Computed values

PuCs₂O₂Br₄ (space group C2/m)
functional: PBEsol
net magnetization: 0.22 μB per atom